MnPd8 [I4/mmm, No. 139] by GGA-PBEsol -> elastic tensor component C33 236.8 GPa, elastic tensor component C44 96.72 GPa, polycrystalline Poisson's ratio ν (Hill average) 0.349, vL (polycrystal) 4.899 km/s, polycrystalline transverse sound velocity 2.359 km/s, Debye temperature from elastic constants 324.2 K
Cd4ZnGaN2 [P-6m2, No. 187], using the Co4ZnGaN2 cell parameters by r2SCAN meta-GGA -> elastic tensor component C33 843.8 GPa, elastic tensor component C44 205.0 GPa, polycrystalline Poisson's ratio ν (Hill average) 0.438
TaPd6Zn [P4/mmm, No. 123] by GGA-PBEsol -> elastic tensor component C33 257.4 GPa, elastic tensor component C44 111.7 GPa, polycrystalline Poisson's ratio ν (Hill average) 0.326, vL (polycrystal) 4.960 km/s, polycrystalline transverse sound velocity 2.521 km/s, Debye temperature from elastic constants 344.1 K
La3In3ZrTe8 [R-3m, No. 166], using the Y3In3ZrTe8 cell parameters by GGA-PBEsol -> elastic tensor component C33 65.61 GPa, elastic tensor component C44 35.81 GPa, polycrystalline Poisson's ratio ν (Hill average) 0.223, vL (polycrystal) 3.199 km/s, polycrystalline transverse sound velocity 1.911 km/s, Debye temperature from elastic constants 196.9 K
Y3PdAg2 [P4/mmm, No. 123] by GGA-PBEsol -> elastic tensor component C33 118.5 GPa, elastic tensor component C44 36.40 GPa, polycrystalline Poisson's ratio ν (Hill average) 0.320, vL (polycrystal) 4.171 km/s, polycrystalline transverse sound velocity 2.147 km/s, Debye temperature from elastic constants 254.7 K
Sc4InGaC2 [R-3m] by GGA-PBEsol -> elastic tensor component C33 171.1 GPa, elastic tensor component C44 25.03 GPa, polycrystalline Poisson's ratio ν (Hill average) 0.348, vL (polycrystal) 5.298 km/s, polycrystalline transverse sound velocity 2.561 km/s, Debye temperature from elastic constants 331.1 K
GeBi2Sb2Te7 [P-3m1, No. 164] by DFT-LDA -> elastic tensor component C33 57.47 GPa, elastic tensor component C44 39.80 GPa, polycrystalline Poisson's ratio ν (Hill average) 0.228
Ti3C2 [P-3m1, No. 164] by HSE06 hybrid DFT -> elastic tensor component C33 272.6 GPa, elastic tensor component C44 25.01 GPa, polycrystalline Poisson's ratio ν (Hill average) 0.357, vL (polycrystal) 7.208 km/s, polycrystalline transverse sound velocity 3.396 km/s, Debye temperature from elastic constants 498.5 K
BaB2GeO6 [R-3] by GGA-PBEsol -> elastic tensor component C33 119.2 GPa, elastic tensor component C44 34.58 GPa, polycrystalline Poisson's ratio ν (Hill average) 0.317, vL (polycrystal) 6.319 km/s, polycrystalline transverse sound velocity 3.269 km/s, Debye temperature from elastic constants 480.2 K
Hf3RhFe2Al3 [P-62m] by r2SCAN meta-GGA -> elastic tensor component C33 184.2 GPa, elastic tensor component C44 96.94 GPa, polycrystalline Poisson's ratio ν (Hill average) 0.336, vL (polycrystal) 4.981 km/s, polycrystalline transverse sound velocity 2.476 km/s, Debye temperature from elastic constants 330.0 K
Pd15AgSn4 [P4/mmm, No. 123] by r2SCAN meta-GGA -> elastic tensor component C33 204.0 GPa, elastic tensor component C44 65.51 GPa, polycrystalline Poisson's ratio ν (Hill average) 0.370, vL (polycrystal) 4.464 km/s, polycrystalline transverse sound velocity 2.028 km/s, Debye temperature from elastic constants 270.6 K
hcp La by GGA-PBEsol -> elastic tensor component C33 50.86 GPa, elastic tensor component C44 8.63 GPa, polycrystalline Poisson's ratio ν (Hill average) 0.291, vL (polycrystal) 2.557 km/s, polycrystalline transverse sound velocity 1.388 km/s, Debye temperature from elastic constants 141.7 K; vs measured: La (A3 (hexagonal), P63/mmc): Poisson's ratio = 0.288; La (double hcp (α), P63/mmc): Debye temperature = 142 K (0 K); La (hexagonal, P63/mmc): longitudinal speed of sound = 2770 m/s (293 K); La (α, P63/mmc): transverse speed of sound = 1540 m/s
Sc3Ni2Ag [P4/mmm, No. 123] by r2SCAN meta-GGA -> elastic tensor component C33 153.1 GPa, elastic tensor component C44 41.31 GPa, polycrystalline Poisson's ratio ν (Hill average) 0.328, vL (polycrystal) 5.199 km/s, polycrystalline transverse sound velocity 2.629 km/s, Debye temperature from elastic constants 340.9 K
Sc4GaC2Sb [P-6m2] by r2SCAN meta-GGA -> elastic tensor component C33 205.5 GPa, elastic tensor component C44 60.19 GPa, polycrystalline Poisson's ratio ν (Hill average) 0.228, vL (polycrystal) 6.380 km/s, polycrystalline transverse sound velocity 3.785 km/s, Debye temperature from elastic constants 480.0 K
TlSe-type TlInS2 [I4/mcm] by r2SCAN meta-GGA -> elastic tensor component C33 100.2 GPa, elastic tensor component C44 9.63 GPa, polycrystalline Poisson's ratio ν (Hill average) 0.302, vL (polycrystal) 2.882 km/s, polycrystalline transverse sound velocity 1.534 km/s, Debye temperature from elastic constants 172.0 K
ZrVCu2Sn4 [P4mm], on the lattice of ZrVCu2Ge4 by r2SCAN meta-GGA -> elastic tensor component C33 303.7 GPa, elastic tensor component C44 110.0 GPa, polycrystalline Poisson's ratio ν (Hill average) 0.327, vL (polycrystal) 6.240 km/s, polycrystalline transverse sound velocity 3.163 km/s, Debye temperature from elastic constants 426.0 K
Ti4PbSiN2 [P-6m2], on the lattice of Ti4SnSiN2 by GGA-PBEsol -> elastic tensor component C33 291.9 GPa, elastic tensor component C44 111.2 GPa, polycrystalline Poisson's ratio ν (Hill average) 0.293, vL (polycrystal) 6.365 km/s, polycrystalline transverse sound velocity 3.447 km/s, Debye temperature from elastic constants 486.6 K
ZrHfSi [I4/mmm, No. 139] by r2SCAN meta-GGA -> elastic tensor component C33 286.9 GPa, elastic tensor component C44 79.26 GPa, polycrystalline Poisson's ratio ν (Hill average) 0.283, vL (polycrystal) 5.047 km/s, polycrystalline transverse sound velocity 2.776 km/s, Debye temperature from elastic constants 344.1 K
CaLaPTe [R3m, No. 160] by DFT-LDA -> elastic tensor component C33 90.54 GPa, elastic tensor component C44 44.10 GPa, polycrystalline Poisson's ratio ν (Hill average) 0.246, vL (polycrystal) 4.649 km/s, polycrystalline transverse sound velocity 2.699 km/s, Debye temperature from elastic constants 292.5 K
MoPd4 [R-3m, No. 166] by r2SCAN meta-GGA -> elastic tensor component C33 348.4 GPa, elastic tensor component C44 58.23 GPa, polycrystalline Poisson's ratio ν (Hill average) 0.380, vL (polycrystal) 4.846 km/s, polycrystalline transverse sound velocity 2.130 km/s, Debye temperature from elastic constants 290.4 K
SrTiH4 [R-3m, No. 166] by HSE06 hybrid DFT -> elastic tensor component C33 184.9 GPa, elastic tensor component C44 53.72 GPa, polycrystalline Poisson's ratio ν (Hill average) 0.250, vL (polycrystal) 6.009 km/s, polycrystalline transverse sound velocity 3.469 km/s, Debye temperature from elastic constants 522.8 K
RhCo2Pt2Al5 [P4/mmm, No. 123] by GGA-PBEsol -> elastic tensor component C33 249.4 GPa, elastic tensor component C44 105.8 GPa, largest atomic spin magnetic moment 0.375 Bohr magnetons, polycrystalline Poisson's ratio ν (Hill average) 0.349, vL (polycrystal) 5.463 km/s, polycrystalline transverse sound velocity 2.629 km/s
Ba2NiAg3Si2 [P3m1, No. 156] by r2SCAN meta-GGA -> elastic tensor component C33 87.96 GPa, elastic tensor component C44 13.66 GPa, polycrystalline Poisson's ratio ν (Hill average) 0.328, vL (polycrystal) 3.733 km/s, polycrystalline transverse sound velocity 1.890 km/s, Debye temperature from elastic constants 219.1 K
CsCdIrCl6 [P312, No. 149], using the CsMgIrCl6 cell parameters by GGA-PBEsol -> elastic tensor component C33 31.60 GPa, elastic tensor component C44 6.76 GPa, polycrystalline Poisson's ratio ν (Hill average) 0.370, vL (polycrystal) 2.864 km/s, polycrystalline transverse sound velocity 1.299 km/s, Debye temperature from elastic constants 141.3 K